formula  space group  theory  remark  highest phonon wavenumber at q = 0 (without LO–TO splitting) [cm^-1]
SrPd4Si2  P42/mnm  GGA-PBEsol  without LO-TO splitting  319